{"formula": "reaction TiI4* + Si* → TiI3* + SiI* on Si-terminated C49-TiSi2(021) (axes a < c < b)", "xc": "RPBE//rev-vdW-DF2", "remark": "the surface itself rearranges", "activation barrier from the separately adsorbed reactants [eV]": 0.13}